DFT results

- EuGa2Se4 (Fddd): RPBE spin moment of Eu 6.90 μB
- EuKS4Si (P21): AM05 spin moment of Eu 6.36 μB
- zircon-type europium orthovanadate: PBE+U spin moment of Eu 6.01 μB
- EuGeK2Se5 (P21/c): LAK spin moment of Eu 6.88 μB
- EuKPSe4 (P21/m): r²SCAN+rVV10 spin moment of Eu 6.83 μB
- KEuGeS4 (P21): DFT (PBEsol) spin moment of Eu 6.36 μB
- LiEuPSe4 (Ama2): B3LYP spin moment of Eu 6.92 μB
- rock-salt europium sulfide: r²SCAN+D4 spin moment of Eu 6.79 μB